* Cs2AgAmI6 (space group Fm-3m): r2SCAN+rVV10 nearest neighbours (Ag–I) 2.97 Å, nearest neighbours (Am–I) 3.06 Å, nearest neighbours (Cs–I) 4.26 Å